Q: What does PET-MAD-S 1.6 (machine-learned potential) give for Sn2CdSe2Te [P3m1] ((0001) plane strained biaxially by +3%, remaining dimensions unchanged) (remark: without LO-TO splitting)?
A: The top optical phonon is 147 cm-1.

Q: What does r²SCAN give for Al2GaN3 [P-3m1] ([0001]–[1-100] shear strain: +3.6%) (remark: without LO-TO splitting)?
A: The top optical phonon is 797 cm-1.